W3Co2Al3 in P-62m by optB88-vdW → density of states within about 0.2 eV of the Fermi energy 0.695 states/eV per atom
RuIrCo in P3m1 by PET-OMat-S (machine-learned potential) (remark: without LO-TO splitting) → ω_max(Γ) 262 cm⁻¹